Calculations on GdI5RuY3 in P1 with r2SCAN yield a theoretical density of 5.46 g/cm^3, a decomposition energy ΔEd (compound minus competing phases) of 11 meV per atom, a cohesive energy per atom of 4.16 eV atom⁻¹ and a density of states at the Fermi level of 0.19 per eV per atom.
With r2SCAN, we obtain for B4CoFe2Mn in Pm a theoretical density of 6.90 g/cm^3, a decomposition energy ΔEd (compound minus competing phases) of 41 meV per atom, a cohesive energy per atom of 5.55 eV atom⁻¹ and a density of states at the Fermi level of 0.43 per eV per atom.
Calculations on Y3Fe4Ge2Si4 in Cmmm with r2SCAN yield a theoretical density of 5.76 g/cm^3, a decomposition energy ΔEd (compound minus competing phases) of 49 meV per atom, a cohesive energy per atom of 4.98 eV atom⁻¹ and a density of states at the Fermi level of 0.45 per eV per atom.
With r2SCAN, we obtain for CoFe6Pt2 in I4/mmm a theoretical density of 11.41 g/cm^3, a decomposition energy ΔEd (compound minus competing phases) of 44 meV per atom, a cohesive energy per atom of 5.08 eV atom⁻¹ and a density of states at the Fermi level of 0.71 per eV per atom.
Calculations on Cu2O3Tc in C2/m with r2SCAN+U yield a theoretical density of 6.23 g/cm^3 and a decomposition energy ΔEd (compound minus competing phases) of 86 meV per atom.
Calculations on CuO5TaTi in P21/c with r2SCAN yield a theoretical density of 5.63 g/cm^3, a decomposition energy ΔEd (compound minus competing phases) of 46 meV per atom and a cohesive energy per atom of 6.49 eV atom⁻¹.
Calculations on Fe2Mg2Se5 in C2/m with r2SCAN+rVV10 yield a theoretical density of 4.84 g/cm^3, a decomposition energy ΔEd (compound minus competing phases) of 77 meV per atom, a cohesive energy per atom of 3.78 eV atom⁻¹ and a density of states at the Fermi level of 0.06 per eV per atom.
Calculations on Au2O3Sb in Pnn2 with r2SCAN+rVV10 yield a theoretical density of 10.24 g/cm^3, a decomposition energy ΔEd (compound minus competing phases) of 309 meV per atom and a cohesive energy per atom of 3.75 eV atom⁻¹.
With r2SCAN+rVV10, we obtain for ScTe3Y in C2/c a theoretical density of 5.34 g/cm^3, a decomposition energy ΔEd (compound minus competing phases) of 9 meV per atom and a cohesive energy per atom of 4.77 eV atom⁻¹.
Calculations on InLa3Ru in Pnma with r2SCAN yield a theoretical density of 6.50 g/cm^3, a cohesive energy per atom of 4.53 eV atom⁻¹ and a density of states at the Fermi level of 0.508 per eV per atom.
With r2SCAN+rVV10, we obtain for O5Pb3Zr in P2/c (spin-paired calculation) a theoretical density of 8.62 g/cm^3 and a cohesive energy per atom of 5.33 eV atom⁻¹.
Calculations on VMoO5 in Cc with r2SCAN+U yield a theoretical density of 3.78 g/cm^3 and a decomposition energy ΔEd (compound minus competing phases) of 44 meV per atom.